Computed values

[PBEsol] Sr2ThIr8PbGe6Si2 (P4/mmm): volume per atom = 18.1 Å^3/atom
[r2SCAN] BiGaO4 (P2/c): modulus of elasticity in shear = 76 GPa, E = 199 GPa